Simulation summary

crystal & case & theory & remark & C_Q(¹⁷O) [MHz] \\
\hline
amorphous InGaZnO$_{4}$ quenched at 270 K/ps & O atom (bonded to 1 In, 2 Ga and 1 Zn at 1.89 to 2.24 Å), quenched structure 2, no defects & HSE06 on r2SCAN geometries & such values missed their lab check; a learned potential made the glass & 1.74 \\